ordered Hf0.25Ti0.5Zr0.25O2 (I-4)
functional: r2SCAN
volumetric mass density: 6.391 g/cm^3
average nearest-neighbour interatomic distance: 1.894 angstrom
unit-cell parameter a: 4.953 angstrom
lattice constant c: 10.45 angstrom
average nearest-neighbor distance around Hf (CN = 4): 2.132 angstrom
average nearest-neighbor distance around Ti (CN = 4): 1.845 angstrom

AgPt2Se4 (I4_1/amd), S atom occupying a Se lattice site, 1-in-16 replacement
functional: PBEsol
density of states within about 0.4 eV of the Fermi energy: 0.445 states/eV per atom